First-principles data

HfPt2O6 (P-31m)
functional: r2SCAN
remark: without LO-TO splitting
ω_max(Γ): 759 cm^-1

MgTiF6 (R-3, #148)
functional: HSE06
remark: doubtful
calculated Eg: 6.94 eV

MnFe2Ni (R-3m, #166)
functional: optB86b-vdW
total magnetic moment per atom: 2.18 Bohr magnetons per atom

Ta3W2Mo (P4/mmm, #123)
functional: PBEsol
bulk elastic modulus: 257 GPa

CsH2N (Cm, #8), +1% (100) biaxial strain
functional: vdW-DF2
strain energy per atom: 0.106 meV atom⁻¹
mean in-plane stress (negative in compression): 0.225 GPa

Zr2GaC (P63/mmc)
functional: WC
formation energy from the elements: -0.82 eV/atom

CdHg3Se4 (P-43m)
functional: PET-MAD-S 1.6 (machine-learned potential)
ΔE_mix vs. F-43m CdSe and F-43m HgSe: 1.612 meV atom⁻¹

Heusler FeCo2Ge
functional: PBEsol
V/N: 11.3 Å3/atom

LiAl3 (Cmmm), on the lattice of ZnAl3
functional: r2SCAN
electron-phonon resistivity at 300 K: 4.9 micro-ohm cm

ScInAlN3 (P3m1, #156), ε_[1-100] = -0.75%, uniaxial
functional: TPSS
calculated Eg: 1.70 eV

Mn2PtGe (P4/mmm, #123)
functional: SevenNet-0 (machine-learned potential)
V/N: 14.8 Å3/atom

Nb2MoAl9 (Fmmm, #69)
functional: PBEsol
V/N: 15.4 Å3/atom